Simulation summary

When Ru3Zn2Sn in P-3m1 is calculated with PET-OMat-S (machine-learned potential), the lowest ω_opt(Γ) (< 0 if imaginary) is 82.58 cm^-1. When C22H14N2 in P21/c (pressurized to 3 GPa) is calculated with rVV10, the lowest ω_opt(Γ) (< 0 if imaginary) is 52.17 cm^-1. When TiMnCo4Pb2 in P4/nmm is calculated with GGA-PBEsol, the lowest ω_opt(Γ) (< 0 if imaginary) is 55.91 cm^-1. When LaAuSe2 in Pnnm is calculated with MACE-MPA-0 (machine-learned potential), the lowest ω_opt(Γ) (< 0 if imaginary) is 29.66 cm^-1. When Rb2Hg3Pb2S8 in P-1 is calculated with PET-MAD-S 1.6 (machine-learned potential), the lowest ω_opt(Γ) (< 0 if imaginary) is 25.36 cm^-1. When MnPd2Sb in Fm-3m (at the lattice parameters of MnNi2Sb) is calculated with GGA-PBEsol, the lowest ω_opt(Γ) (< 0 if imaginary) is 174.4 cm^-1. We ran r2SCAN+D3(BJ) on CF4 in C2/c (pressurized to 4 GPa) and found that its lowest ω_opt(Γ) (< 0 if imaginary) is 73.85 cm^-1. When Ag3TlHfS4 in P-43m is calculated with PET-OMAD-S (machine-learned potential), the lowest ω_opt(Γ) (< 0 if imaginary) is 39.02 cm^-1. We ran PET-OMat-S (machine-learned potential) on W6CoMn2Ni3 in P4mm and found that its lowest ω_opt(Γ) (< 0 if imaginary) is 38.70 cm^-1. When ReW3Se7Te in P3m1 is calculated with rVV10, the lowest ω_opt(Γ) (< 0 if imaginary) is 13.50 cm^-1. We ran r²SCAN on Co2AgCu in P4mm and found that its lowest ω_opt(Γ) (< 0 if imaginary) is 98.20 cm^-1. We ran HSE06+D3(BJ) on Nb5S2 in I4/mmm and found that its lowest ω_opt(Γ) (< 0 if imaginary) is 31.70 cm^-1. When CClN in Pmmn (at 1.5 GPa) is calculated with PBEsol+D3(BJ), the lowest ω_opt(Γ) (< 0 if imaginary) is 92.71 cm^-1. When YAl2GaN4 in Cmmm is calculated with GGA-PBEsol, the lowest ω_opt(Γ) (< 0 if imaginary) is 103.5 cm^-1. When NiZn2In in P63/mmc is calculated with PET-OMat-S (machine-learned potential), the lowest ω_opt(Γ) (< 0 if imaginary) is 55.82 cm^-1. When Ba2SrHf3O9 in P4/mmm is calculated with SevenNet-0 (machine-learned potential), the lowest ω_opt(Γ) (< 0 if imaginary) is 29.15 cm^-1.